Calculated properties

When outward diffusion of N at the Ni/Si-terminated NiSi(010) surface (axes b < a < c, the most weakly bound atom of an adsorbed layer of 10.4 N atoms/nm² (6 per cell), with the others left on the surface, from its most stable site up to 2.15 Å deep to that on the surface) is calculated with RPBE + harmonic transition-state theory on rescaled rev-vdW-DF2 geometries and vibrations (remark: not checked against measurements; a host atom moved far off its site; metastable, as a structure with a displaced host atom lies lower; a lower route may have been missed; a lower minimum on the inner side makes the barrier from there higher; the saddle leads to a state with a displaced host atom), the log10 of the rate constant in s⁻¹ (200 °C) is 6.9, the log10 of the rate constant in s⁻¹ (300 °C) is 7.9 and the log10 of the rate constant in s⁻¹ (400 °C) is 8.7. When inward diffusion of Cl at the Si-terminated C49-TiSi2(021) surface (axes a < c < b, 1.2 Cl atoms/nm², from its most stable site on the surface to that up to 2.37 Å deep) is calculated with r2SCAN+rVV10 + harmonic transition-state theory on rescaled rev-vdW-DF2 geometries and vibrations (remark: not checked against measurements; the real surface would probably be partly covered by its own adatoms; the saddle leads to a state with a displaced host atom), the log10 of the rate constant in s⁻¹ (200 °C) is -62.6, the log10 of the rate constant in s⁻¹ (300 °C) is -49.6 and the log10 of the rate constant in s⁻¹ (400 °C) is -40.4. When the reaction Si-N + HCl → Si-Cl + H-N of one molecule with one Si-N bond in amorphous phase of Hf2Si2O5N2 (single site selected for low ETS, d(Si–N) = 1.75 Å, attacked Si bonded to 2 O + 2 N, leaving N to 3 Si, ∠Si–N–Si = 110° and 120° from this bond) is calculated with transition-state theory on r2SCAN+rVV10 (remark: not checked against measurements; a learned potential made the glass; other bonds change too; may be several orders of magnitude too high; the search is unsure in glasses with a metal; includes the molecule's move from another atom, where it may react more easily; the attacked bond doesn't fully break; a higher saddle may lie on the way; no tunnelling or back reaction), the log10 of the rate constant in s⁻¹ (once the molecule is beside the bond, 25 °C) is 5.3. When H migration toward the surface in the Si-terminated hexagonal MoSi2(10-11) slab (re-emergence of the weakest-bound H (9.8 nm⁻², 7/cell) from the most stable site up to 2.15 Å under the surface to the most stable surface site, other adatoms remaining on top, no tunneling) is calculated with BEEF-vdW + harmonic transition-state theory on rescaled rev-vdW-DF2 geometries and vibrations (remark: not checked against measurements), the log10 of the rate constant in s⁻¹ (200 °C) is 12.0, the log10 of the rate constant in s⁻¹ (300 °C) is 12.2 and the log10 of the rate constant in s⁻¹ (400 °C) is 12.4. We ran transition-state theory on r2SCAN+rVV10 on the reaction Si-N + H2 → Si-H + H-N of one molecule with one Si-N bond in amorphous phase of Si4O5N2 (one 1.8 Å bond picked for low TS energy and forming Si–N–Si angles of 88° and 129°, with 3 N and 1 O on the attacked Si and 3 Si on the leaving N) (remark: not checked against measurements; a learned potential made the glass; may be several orders of magnitude too high; no tunnelling or back reaction) and found that its log10 of the rate constant in s⁻¹ (once the molecule is beside the bond, 25 °C) is -16.1 and its log10 of the rate per bond in s⁻¹ (in equilibrium with the gas at 1 bar, 25 °C) is -18.4. When nitrogen ingress at the Si/Ti-terminated (210) face of TiSi (axes b < c < a, the most weakly bound atom of an adsorbed layer of 10.3 N atoms/nm² (10 per cell), with the others left on the surface, from its most stable site up to 2.15 Å deep to that 2.15 to 4.3 Å deep) is calculated with rev-vdW-DF2 + harmonic transition-state theory (remark: not checked against measurements; the layer reconstructs the surface, and other reconstructions may be lower), the log10 of the rate constant in s⁻¹ (200 °C) is -6.3, the log10 of the rate constant in s⁻¹ (300 °C) is -2.9 and the log10 of the rate constant in s⁻¹ (400 °C) is -0.5. We ran RPBE + harmonic transition-state theory on rescaled rev-vdW-DF2 geometries and vibrations on inward diffusion of N at the Al-terminated θ-CuAl2(001) surface (the most weakly bound atom of an adsorbed layer of 5.5 N atoms/nm² (4 per cell), with the others left on the surface, from its most stable site up to 2.15 Å deep to that 2.15 to 5 Å deep) (remark: not checked against measurements; a whole plane shifted sideways, so it may depend on the slab's size) and found that its log10 of the rate constant in s⁻¹ (200 °C) is 3.4, its log10 of the rate constant in s⁻¹ (300 °C) is 5.1 and its log10 of the rate constant in s⁻¹ (400 °C) is 6.3. When inward diffusion of N at the Co/Si-terminated CoSi(100) surface (the most weakly bound atom of an adsorbed layer of 5.1 N atoms/nm² (4 per cell), with the others left on the surface, from its most stable site up to 2.15 Å deep to that 2.15 to 4.3 Å deep) is calculated with r2SCAN+rVV10 + harmonic transition-state theory on rescaled rev-vdW-DF2 geometries and vibrations (remark: not checked against measurements; the slab may have a lower magnetic state; magnetic, but relaxed without spin; the saddle leads to a state with another adatom moved), the log10 of the rate constant in s⁻¹ (200 °C) is -15.7, the log10 of the rate constant in s⁻¹ (300 °C) is -10.7 and the log10 of the rate constant in s⁻¹ (400 °C) is -7.1. When the reaction Si-O + H2O → Si-OH + H-O of one molecule with one Si-O bond in amorphous phase of TiSi2O6 (representative scissile bond of 1.61 Å, attacked Si center 4-fold coordinated by O, departing O 2-fold by Si with a bond angle of 134°) is calculated with transition-state theory on r2SCAN+rVV10 (remark: not checked against measurements; a learned potential made the glass; other bonds change too; the search is unsure in glasses with a metal; includes the molecule's move from another atom, where it may react more easily; rough, as the saddle's unstable mode wasn't resolved; the attacked bond doesn't fully break; no tunnelling or back reaction), the log10 of the rate constant in s⁻¹ (once the molecule is beside the bond, 400 °C) is -3.1 and the log10 of the rate constant in s⁻¹ (once the molecule is beside the bond, 900 °C) is 3.6. When nitrogen ingress at the (110) face of tungsten (weakest-bound of 6 N adatoms per supercell (10.5 atoms/nm²), from its preferred subsurface site in the top 2.15 Å to its preferred site 2.15 to 4.3 Å below the surface, others still adsorbed) is calculated with RPBE + harmonic transition-state theory on rescaled rev-vdW-DF2 geometries and vibrations (remark: not checked against measurements), the log10 of the rate constant in s⁻¹ (200 °C) is -8.2, the log10 of the rate constant in s⁻¹ (300 °C) is -4.5 and the log10 of the rate constant in s⁻¹ (400 °C) is -1.9. We ran transition-state theory on r2SCAN+rVV10 on the reaction Se-Se + H2 → Se-H + H-Se of one molecule with one Se-Se bond in amorphous phase of As2Se3 (chosen typical bond 2.36 Å, attacked Se 1×Se + 1×As, leaving Se 1×Se + 1×As at 97° to the bond) (remark: not checked against measurements; a learned potential made the glass; other bonds change too; may be several orders of magnitude too high; no tunnelling or back reaction) and found that its log10 of the rate constant in s⁻¹ (once the molecule is beside the bond, 25 °C) is -3.6 and its log10 of the rate per bond in s⁻¹ (in equilibrium with the gas at 1 bar, 25 °C) is -19.4. We ran transition-state theory on r2SCAN+rVV10 on the reaction Al-O + HBr → Al-Br + H-O of one molecule with one Al-O bond in amorphous Al2SiO5 (at one 1.81 Å bond picked as typical, with the attacked Al bonded to 4 O, and the leaving O to 3 Al at angles of 110° and 115° to the bond) (remark: not checked against measurements; a learned potential made the glass; other bonds change too; may be several orders of magnitude too high; the search is unsure in glasses with a metal; the attacked bond doesn't fully break; no tunnelling or back reaction) and found that its log10 of the rate constant in s⁻¹ (once the molecule is beside the bond, 25 °C) is -6.6 and its log10 of the rate per bond in s⁻¹ (in equilibrium with the gas at 1 bar, 25 °C) is -46.6. We ran BEEF-vdW + harmonic transition-state theory on rescaled rev-vdW-DF2 geometries and vibrations on inward diffusion of O at the Ru(0001) surface (the most weakly bound atom of an adsorbed layer of 10.5 O atoms/nm² (6 per cell), with the others left on the surface, from its most stable site on the surface to that up to 2.15 Å deep) (remark: not checked against measurements) and found that its log10 of the rate constant in s⁻¹ (200 °C) is -25.7, its log10 of the rate constant in s⁻¹ (300 °C) is -18.9 and its log10 of the rate constant in s⁻¹ (400 °C) is -14.2. When the reaction Ge-Se + H2S → Ge-SH + H-Se of one molecule with one Ge-Se bond in amorphous phase of GeSe2 (representative scissile bond of 2.39 Å, attacked Ge center 4-fold coordinated by Se, departing Se 2-fold by Ge with a bond angle of 80°) is calculated with transition-state theory on r2SCAN+rVV10 (remark: not checked against measurements; a learned potential made the glass; may be several orders of magnitude too high; no tunnelling or back reaction), the log10 of the rate constant in s⁻¹ (once the molecule is beside the bond, 25 °C) is -0.1 and the log10 of the rate per bond in s⁻¹ (in equilibrium with the gas at 1 bar, 25 °C) is -15.7. When outward diffusion of F at the Mo(111) surface (1.9 F atoms/nm², from its most stable site up to 2.15 Å deep to that on the surface) is calculated with r2SCAN+rVV10 + harmonic transition-state theory on rescaled rev-vdW-DF2 geometries and vibrations (remark: not checked against measurements), the log10 of the rate constant in s⁻¹ (200 °C) is 2.8, the log10 of the rate constant in s⁻¹ (300 °C) is 4.5 and the log10 of the rate constant in s⁻¹ (400 °C) is 5.7. When the reaction Ge-S + NH3 → Ge-NH2 + H-S of one molecule with one Ge-S bond in amorphous phase of GeS2 (single reaction site picked for a low TS: breaking bond 2.14 Å, first shell of attacked Ge 3 S, first shell of leaving S 2 Ge, angle at leaving atom 100°) is calculated with transition-state theory on r2SCAN+rVV10 (remark: not checked against measurements; a learned potential made the glass; may be several orders of magnitude too high; the attacked bond doesn't fully break; no tunnelling or back reaction), the log10 of the rate constant in s⁻¹ (once the molecule is beside the bond, 25 °C) is -12.8 and the log10 of the rate per bond in s⁻¹ (in equilibrium with the gas at 1 bar, 25 °C) is -12.8.